Simulation summary

A (001) slab of Al4 Fe5 Gd1 (Pmmm) was studied in r²SCAN, where its vacuum work function equals 2.12 eV.
A (110) slab of Pd1 Pt7 (Fm3̄m) was studied in r²SCAN, where its vacuum work function equals 5.32 eV.